According to ωB97X-D3(BJ), the homogeneous gas reaction RhH(PF₃)₄ + O → Rh(PF₃)₄ + OH (abstraction by O) has a Hirshfeld charge of Rh in the first product of -0.02 e, a d(O–H) of the new bond in the second product of 0.98 Å, a Mayer bond order (MBO) of the newly formed O–H bond in the second product of 0.99 and an O Hirshfeld charge (product 2) of -0.17 e.